| Compound | Space group | System | Method | Remark | Result |
|---|---|---|---|---|---|
| GaZn2AgO4 | I-42m | Ag_{Zn} defect | HSE | further charges may be stable | (-1/0) CTL above the VBM 0.93 eV; (-1/0) CTL below the CBM 0.72 eV |
| magnesium germanium phosphide | I-42d | Ge_{P} defect | r2SCAN with HSE06 band edges | - | (0/+1) CTL above the VBM 0.29 eV; (0/+1) CTL below the CBM 1.82 eV; (-1/0) CTL above the VBM 1.04 eV; (-1/0) CTL below the CBM 1.07 eV |
| RuAsTe | P21/c | N on Te's site | HSE | - | (+2/+3) CTL above the VBM 0.57 eV; (+2/+3) CTL below the CBM 1.07 eV; (+1/+2) CTL above the VBM 0.67 eV; (+1/+2) CTL below the CBM 0.97 eV; (-1/+1) CTL above the VBM 0.89 eV; (-1/+1) CTL below the CBM 0.75 eV |
| indium(III) bromide | R-3 | V_{In} defect | r2SCAN+rVV10 with HSE06 band edges | - | (0/+1) CTL above the VBM 1.21 eV; (0/+1) CTL below the CBM 2.59 eV; (-3/-2) CTL above the VBM 2.89 eV; (-3/-2) CTL below the CBM 0.91 eV |
| MgS2O7 | P-1 | C on O's site, site 2i at 0.22 0.52 0.86 | HSE | - | (+1/+2) CTL above the VBM 1.89 eV; (+1/+2) CTL below the CBM 5.98 eV; (0/+1) CTL above the VBM 2.99 eV; (0/+1) CTL below the CBM 4.88 eV; (-1/0) CTL above the VBM 4.23 eV; (-1/0) CTL below the CBM 3.64 eV |
| SrBe3O4 | P-62c | O vacancy, site 2d at 2/3 1/3 0.25 | DD-RSH-CAM | further charges may be stable | (+1/+2) CTL above the VBM 4.73 eV; (+1/+2) CTL below the CBM 2.98 eV; (0/+1) CTL above the VBM 5.57 eV; (0/+1) CTL below the CBM 2.14 eV |
| YBS3O12 | C2/c | O_{i} defect | r2SCAN with HSE06 band edges | - | (+1/+2) CTL above the VBM 0.20 eV; (+1/+2) CTL below the CBM 7.37 eV; (0/+1) CTL above the VBM 1.58 eV; (0/+1) CTL below the CBM 5.98 eV; (-1/0) CTL above the VBM 3.48 eV; (-1/0) CTL below the CBM 4.09 eV |
| IGZO | P2/m | V_{O}–V_{Zn} complex, an ordered alloy | r²SCAN | at or just beyond a band edge in HSE06 | (-2/0) CTL above the VBM 2.20 eV |
| 4H-silicon carbide | - | F_{C}–Sc_{Si} complex | r²SCAN | - | (+1/+2) CTL above the VBM 1.02 eV; (0/+1) CTL above the VBM 1.25 eV; (-1/0) CTL above the VBM 2.37 eV |
| Cd2(SO4)(OH)2 | C2/c | C on O's site, site 8f at 0.11 0.42 0.41 | r2SCAN with HSE06 band edges | - | (+1/+2) CTL above the VBM 2.24 eV; (+1/+2) CTL below the CBM 2.34 eV; (-2/-1) CTL above the VBM 4.05 eV; (-2/-1) CTL below the CBM 0.52 eV |
| alpha-PbO2-type germanium dioxide | Pbcn | F_{O} defect | DD-RSH-CAM | - | (0/+1) CTL above the VBM 5.23 eV; (0/+1) CTL below the CBM 0.02 eV |
| ordered Mg0.25Cd0.5Zn0.25O | Imma | F_{O} defect, site 8h at 0 0.02 0.26 | r2SCAN with HSE06 band edges | further charges may be stable | (0/+1) CTL above the VBM 1.92 eV; (0/+1) CTL below the CBM 0.01 eV |
| wurtzite aluminum nitride | P6_3mc | Li_{Al}–S_{N} complex | r²SCAN | - | (+1/+2) CTL above the VBM -0.07 eV; (0/+1) CTL above the VBM 0.35 eV; (-1/0) CTL above the VBM 0.84 eV |
| ZrSnF6 | P2/c | interstitial Sn | DD-RSH-CAM | - | (-2/-1) CTL above the VBM 5.14 eV; (-2/-1) CTL below the CBM 1.43 eV |
| monoclinic hafnium oxide | - | Lu_{Hf}–Sc_{Hf} complex | PBE0 | the host may rearrange around Lu_Hf–Sc_Hf(+1) | (0/+1) CTL above the VBM 0.88 eV |
| CuLiO | I4/mmm | Mn_{Li} defect | r2SCAN with HSE06 band edges | - | (0/+1) CTL above the VBM 1.73 eV; (0/+1) CTL below the CBM 0.56 eV |
| β-hafnium molybdate | C2/c | Nb_{Hf} defect | r2SCAN with HSE06 band edges | further charges may be stable | (0/+1) CTL above the VBM 3.54 eV; (0/+1) CTL below the CBM 0.84 eV |
| AlHg2AgS4 | I-42m | V_{Ag} defect | HSE | further charges may be stable | (-1/+1) CTL above the VBM 0.41 eV; (-1/+1) CTL below the CBM 1.15 eV |
| β-zinc diphosphide | P2_1/c | C_{P} defect, site 4e at 0.08 0.74 0.89 | r2SCAN with HSE06 band edges | - | (-1/0) CTL above the VBM 0.25 eV; (-1/0) CTL below the CBM 1.20 eV |
| alpha-quartz silica | - | Mg_{Si}–F_{i} complex | PBE0 | Mg_Si–F_i(+1) can rearrange into a lower defect; the host may rearrange around Mg_Si–F_i(+1); Mg_Si–F_i(0) can rearrange into a lower defect; Mg_Si–F_i can rearrange into a lower defect | (0/+1) CTL above the VBM 1.73 eV |
| wolframite-type MgMoO4 | P2/c | interstitial Mg | r2SCAN with HSE06 band edges | further charges may be stable | (+1/+2) CTL above the VBM 2.78 eV; (+1/+2) CTL below the CBM 1.16 eV |
| ordered Ba0.5Sr0.5CuSeF | P4mm | H_{i} defect | r2SCAN with HSE06 band edges | - | (0/+1) CTL above the VBM 0.95 eV; (0/+1) CTL below the CBM 1.58 eV |
| AgC6F5 | Cmcm | O on F's site, site 8g at 0.24 0.4 0.25 | HSE | - | (-1/0) CTL above the VBM 1.97 eV; (-1/0) CTL below the CBM 2.03 eV |
| MgGeTe2 | R-3m | F_{Te} defect | HSE | - | (0/+1) CTL above the VBM 0.63 eV; (0/+1) CTL below the CBM 0.00 eV |
| Bi2CaO4 | C2/c | Cl_{O} defect, site 8f at 0.1 0.06 0.28 | HSE | - | (-1/+1) CTL above the VBM 3.12 eV; (-1/+1) CTL below the CBM 0.55 eV |
| wurtzite boron nitride | - | V_{N} defect | r2SCAN with HSE06 band edges | further charges may be stable | (+2/+3) CTL above the VBM 0.41 eV; (+2/+3) CTL below the CBM 6.12 eV; (+1/+2) CTL above the VBM 0.62 eV; (+1/+2) CTL below the CBM 5.91 eV; (-3/+1) CTL above the VBM 4.30 eV; (-3/+1) CTL below the CBM 2.23 eV |
| Zn2MgS3 | Imm2 | S_{i} defect | HSE | further charges may be stable | (0/+2) CTL above the VBM 0.38 eV; (0/+2) CTL below the CBM 3.32 eV; (-2/0) CTL above the VBM 3.47 eV; (-2/0) CTL below the CBM 0.22 eV |
| YCoO3 | Pnma | Co on Y's site | r2SCAN with HSE06 band edges | further charges may be stable | (-1/0) CTL above the VBM 2.11 eV; (-1/0) CTL below the CBM 1.06 eV |
| ordered Hf0.5Zr0.5O2 | Pc | Sc_{Hf} defect, an ordered alloy | r²SCAN | - | (-1/0) CTL above the VBM 0.09 eV |
| CuYBaSe3 | Cmcm | Y_{Ba} defect | HSE | further charges may be stable | (0/+1) CTL above the VBM 1.74 eV; (0/+1) CTL below the CBM 0.04 eV |
| TaTe4I | P-1 | Se_{I} defect | r2SCAN+rVV10 with HSE06 band edges | - | (0/+1) CTL above the VBM 0.07 eV; (0/+1) CTL below the CBM 0.61 eV; (-1/0) CTL above the VBM 0.21 eV; (-1/0) CTL below the CBM 0.47 eV |
| HgLiCsS2 | Cmme | Ba_{Cs} defect | HSE | - | (-1/+1) CTL above the VBM 2.64 eV; (-1/+1) CTL below the CBM 0.85 eV |